DFT-r2SCAN run on HfThSi₂O₈ (I4̄m2) finished: lattice constant a = 6.889 Å, lattice constant c = 6.127 Å, density = 6.792 g/cm³, mean distance to the nearest neighbour = 1.737 Å, shortest distance between two atoms = 1.625 Å
DFT-PBE run on hcp Ni (P6₃/mmc), (112̄0)-oriented surface, film thickness 7.5 Å finished: surface energy = 2.18 J/m2; vs experiment: Ni (fcc, Fm-3m): mean surface energy = 2.27 J/m² (value for 0 K)
DFT-PBEsol run on ZrWTe8 (P422), (100) surface, 6.5 Å film finished: work function = 4.69 eV
DFT-PBE run on TiNi₂Al₃ (P3̄m1), neutral Ni vacancy (V_Ni), 24 atoms per supercell, pure elements as reference finished: defect formation energy = 1.47 eV
B3LYP run on TiSn₃O₈ (Cmmm) finished: computed widest gap near the Fermi level = 3.832 eV, computed gap between filled and empty levels = 3.832 eV
DFT-PBEsol run on GaAlN₂ (P3m1), (112̄0)-oriented surface, film thickness 9.4 Å finished: electron affinity = 3.54 eV
WC run on MgCdSSe (P3m1), (11-20) surface, 16.7 Å film finished: ionization energy = 6.19 eV
rev-vdW-DF2 run on C (C2/m), neutral monovacancy (V_C) (site 1 of 2), supercell of 36 atoms finished: mean outward shift of the defect site's first shell of neighbours = 0.047 Å, largest shift of a host atom = 0.057 Å
DFT-PBEsol run on InGa₃N₄ (P3m1) finished: lattice constant a = 3.266 Å, lattice constant c = 10.72 Å
optB88-vdW run on WP₂ (C2/m), (100)-oriented surface, film thickness 3.7 Å finished: density of states within about 0.2 eV of the Fermi level = 0.588 states/eV per atom
DFT-PBEsol run on CdCoF4 (Cmmm), (010) surface, 6.9 Å film finished: mean distance to the nearest neighbour = 2.067 Å, distance between the film's outermost nuclei = 6.299 Å, shortest distance between two atoms = 1.971 Å
PBE+D3(BJ) run on 2H-SnS2 (P-3m1), under -1.2% of biaxial strain in the (0001) plane finished: lattice constant a = 3.623 Å, lattice constant c = 5.859 Å; vs experiment: unstrained SnS2 (CdI2 type, P-3m1): a = 3.639, c = 5.884 Å